Calculated properties

Crystal & Symmetry & Theory & Calculated VBM–CBM gap [eV] \\
\hline
Hf4O4TeS3 & I4mm & HSE06+D3(BJ) & 2.10 \\